First-principles data

an isolated pair of neutral Kr and Au atoms, lowest electronic state found, relative to the separate atoms by scalar-relativistic PBE0 (remark: not checked against measurements) => V(r = 0.8 Å) 627.2 eV, V(r = 0.9 Å) 385.7 eV, V(r = 1 Å) 239.9 eV, V(r = 1.1 Å) 151.6 eV, V(r = 1.2 Å) 97.39 eV, V(r = 1.3 Å) 63.32 eV
wurtzite Al0.75Sc0.25N with Mg on 4.17% of the cation sites and Zr on 4.17% of the cation sites, stress-free, one quasi-random Al32Sc12Zr2Mg2N48 cell, single domain by LDA (remark: the same calculation in r2SCAN+rVV10 missed its lab check) => piezo coefficient d33 26.7 pm/V, piezo coefficient d31 -9.7 pm/V, piezo coefficient d15 -3.1 pm/V, d33,f piezo coefficient of a clamped thin film (c-axis direction) 13.45 pm/V
gaseous GaMeF2, name: difluoro(methyl)gallium by binary-encounter-Bethe (BEB) theory on Hartree-Fock orbitals with an ωB97M-V threshold (remark: not checked against measurements) => maximum total electron-impact ionization cross section 7.05 Å², position of the maximum in the electron ionisation cross-section 103 eV
Be + Mo system (two neutral atoms in free space), pair energy minus the sum of the isolated-atom energies, lowest state found by scalar-relativistic MP2 (remark: not checked against measurements) => V(r = 0.35 Å) 1020.3 eV, V(r = 0.4 Å) 720.4 eV, V(r = 0.45 Å) 520.0 eV, V(r = 0.5 Å) 384.2 eV, V(r = 0.6 Å) 222.7 eV, V(r = 0.7 Å) 135.7 eV
free-standing (011) slab of monoclinic (P21/c) ZrO2 with 16 cation layers, without adsorbed species by LDA on r²SCAN+rVV10 geometries (remark: not checked against measurements) => E_surf (mean of both faces) 1.69 J m⁻², excess energy over the monoclinic bulk crystal (space group P21/c) 250.1 meV per cation, vacuum-level difference ΔE_vac between the two sides (absolute value) 0.00 eV
pristine Mo(110), reaction MoCl5 → MoCl4* + Cl* at a full inhibitor layer of 1,3-dimethylimidazol-2-ylidene (bound by IMe → C5H7N2* + ½ H2; 2.6 per nm²), less one molecule per cell,, surface cell area 1.54 nm², p = 10 Pa by transition-state theory on r²SCAN+rVV10 (remark: not checked against measurements; with estimated vibrations) => log10 of the pre-exponential factor for the reaction from the adsorbed state in s⁻¹ at 400 °C 13.2, log10 of the forward rate constant from the adsorbed state (s⁻¹) at 400 °C 12.5
TS of the ligand exchange TiI4(g) + BCl3(g) → TiClI3(g) + BCl2I(g), singlet pathway, elementary step 2 of 2 by ωB97X-D3(BJ) => imaginary frequency magnitude 170 cm-1, Hirshfeld charge of the first reactant fragment 0.11 e
β-Si3N4(0001) with 6.0 Si-H and 6.0 NH per nm², butanethiol adsorbed, 1.50 nm² cell by r²SCAN+rVV10 => Δμ per cell on adsorption (positive for positive end outward) 0.21 e Å, shift in the adsorption energy due to zero-point vibrations 0.02 eV, harmonic entropy change of adsorption, ΔS_ads(250 °C, 1 bar) -162 J/(mol K)
rock salt GaN with Er on 4.17% of the cation sites, stress-free, one quasi-random Ga46Er2N48 cell by GGA-PBEsol (remark: the same calculation in HSE06 missed its lab check; 4f levels left out) => theoretical band gap E_g (counting any defect levels) 0.44 eV
one Mo atom on a defect-free, freestanding hexagonal SiO2 bilayer by RPBE on r²SCAN+rVV10 geometries (remark: the same calculation in r2SCAN+rVV10 missed its lab check) => depth of the deepest binding site below the free-atom energy (positive if bound) -0.17 eV, E_TS (through-sheet penetration, free atom = 0) 1.87 eV
the reaction CH3CH(CH2)CH3* → CH3C(CH2)CH3* + H* on Al-terminated γ-TiAl(110) by harmonic transition-state theory on RPBE//rev-vdW-DF2 => decadic logarithm of the forward rate coefficient in s⁻¹ at 200 °C 1.5, decadic logarithm of the forward rate coefficient in s⁻¹ at 300 °C 3.4, decadic logarithm of the forward rate coefficient in s⁻¹ at 400 °C 4.8, lg(k_rev/s⁻¹) at 300 °C, site-normalised, unit coverages 1.8
gas-phase reaction Co(MeCp)(C2H4)2 + NH3 → Co(NH2)(C2H4)2 + MeCpH by PBE0-D3(BJ) (remark: not checked against measurements) => enthalpy of reaction at 298 K 114.2 kJ/mol, reaction entropy ΔS_r (298 K, 1 bar) 80 J/(mol K)
bare Ir(111) surface, Br atom (bonded to 3 Ir of the surface) of reacted HBr (split into Br (on Ir) and H (on Ir)), 0.98 nm⁻² coverage by RPBE ΔSCF on r²SCAN+rVV10 geometries (remark: not checked against measurements; other products may be lower) => Br 3d5/2 binding energy plus the adsorbate-free surface's work function minus the 3d5/2 binding energy of Br bonded to H in gaseous HBr -2.64 eV
hydrogenated amorphous silicon carbonitride (SiCN:H) with 39% H (modelled as Si36N22C28H54), one CO molecule, at one cell's bottleneck, centred 1.87 Å from the nearest atom of the undisturbed glass, closest contact C to H 2.17 Å, at the transition state by r²SCAN+rVV10 (remark: the glass is a bond-switching model; for the intact gas, which may also react with the glass; the gas only turns or shifts at the saddle) => molecular Bader charge -0.05 e, bond distance within the molecule 1.138 Å, max. atomic displ. (host atoms) 0.64 Å, distortion energy of the glass matrix 0.23 eV
a-InZnO (In:Zn = 1:5), Zn atom (bonded to 4 O; 2.52 Å from the defect) at interstitial H (charge +1; as a hydroxyl; nearest metals Zn at 2.5 Å, Zn at 2.5 Å, Zn at 2.5 Å, Zn at 2.6 Å and Zn at 2.7 Å) by LAK on r²SCAN geometries (remark: such values missed their lab check; a learned potential made the glass) => zinc-67 quadrupolar coupling C_Q 11.0 MHz
acetylacetone (enol) adsorbed on α-cristobalite SiO2(101) with 4.9 F per nm², 0.61 intact molecules per nm² by r²SCAN+rVV10 => Bader charge on the adsorbate (net, positive for electron loss) 0.02 e, VL shift upon adsorption -0.60 eV
amorphous Al2O3 sandwiched between TiN(001) electrodes with 5.2 additional O atoms/nm², O atom (bonded to 3 Al at 1.77 to 1.90 Å; 2.4 Å from the defect's centre; 4.1 Å into the amorphous Al2O3 from the electrode's outer plane) at an O vacancy (3.8 Å into the amorphous Al2O3 from the electrode's outer plane) in a stack by r²SCAN ΔSCF (remark: atoms' shifts narrowly missed their lab check; one small model of the interface; the stack has a lower, rebuilt form; the shift's zero is unsure by a few tenths of an eV) => ΔBE(O 1s) vs. the defect-free a-Al2O3 average at 3–5.5 Å from the metal 0.90 eV
asymmetric 48.2° grain boundary (5 -7 1)/(-1 -1 1) (Σ15) in L12 Al3Lu by r²SCAN => excess volume per area, ΔV/A 0.33 Å, nearest-neighbour Al–Al spacing (minimum) 2.55 Å, shortest aluminum-lutetium distance 2.75 Å, nearest-neighbour Lu–Lu spacing (minimum) 3.22 Å
the reactant complex of the gas-phase reaction Mo(N(CH3)2)4 + HOSiH2OSiH2OH → Mo(OSiH2OSiH2OH)(N(CH3)2)3 + HN(CH3)2, singlet; second reactant: a molecular model of a pair of neighbouring silanols; surface modeled: silica by ωB97M-V//ωB97X-D3(BJ) (remark: not checked against measurements) => enthalpy at 298 K with respect to the infinitely separated reactants -58.3 kJ/mol
sinoite (disilicon dinitride oxide), H at an interstitial site, charge -1, atom: N with 3 Si at 1.69 to 1.98 Å, 3.5 Å from the defect by r²SCAN => ground-state q_Bader(N) -2.26 e, Δq_Bader(N) relative to the pristine bulk 0.05 e
germanium–hydrogen bond cleavage by H3PO4 in aqueous media for germanium modeled as a GeH(GeH3)2–H cluster, 3 additional explicit water molecules, 1 M etchant, direct pathway without adduct formation by PBE0-D3(BJ)/SMD//B3LYP-D4 (remark: this method missed its lab check) => relative Gibbs energy of the pre-reactive complex (25 °C, separated reactants as zero) 28.6 kJ/mol, relative Gibbs free energy of the TS for Ge–O formation, Ge–H cleavage and 3 H transfers at 25 °C (separated reactants = 0) 144.2 kJ/mol, G_rel of the product complex (25 °C, reference: infinitely separated reactants) 18.4 kJ/mol
rutile stannic oxide, Mg substituting for Sn, q = -2, defect density 1×10²⁰ cm⁻³, RTA at 300 K, without phonon-carrier scattering by HSE06 (partly with r²SCAN force constants) + T-matrix and Boltzmann transport (remark: the same calculation in r2SCAN missed its lab check on dopants that give free carriers; the defect's scattering is probably a little low) => vibrational frequency below which modes carry 50% of the phonon heat flux 2.7 THz, MFP below which phonons contribute 50% of the lattice thermal conductivity 86 nm
the aqueous cleavage of the Si-N bond of SiH(NH2)2-NHSiH3 (a cluster model of hydrogen-rich nitride or polysilazane) by water, 3 further explicit waters, in pure water, associative path by PBE0-D3(BJ)/SMD//B3LYP-D4 (remark: this method missed its lab check; ωB97M-V's Si-N barriers are far below those from measured etch rates) => Gibbs energy of activation at 25 °C taken as the largest increase from the reactants or any preceding minimum 67.4 kJ/mol, log10 of the reaction rate per bond in 1/s from the Eyring equation for pure water at 25 °C 1.0
amorphous indium gallium zinc oxide with an atomic ratio of In:Ga:Zn = 1:3:2, O atom (bonded to 3 Ga and 1 Zn; to 2 Ga and 1 Zn without the defect; 3.76 Å from the defect) at interstitial H (charge -1; as a hydroxyl; nearest metals Ga at 2.4 Å, Zn at 2.6 Å, In at 3.0 Å, Ga at 3.1 Å and Zn at 3.3 Å) by r²SCAN (remark: such values missed their lab check; a learned potential made the glass; metals trap two of the electrons, and in HSE06 such forms are almost never as stable as charge +1; includes a lasting rearrangement of the glass) => ¹⁷O quadrupole coupling constant (C_Q) 3.05 MHz, quadrupolar asymmetry parameter η_Q 0.85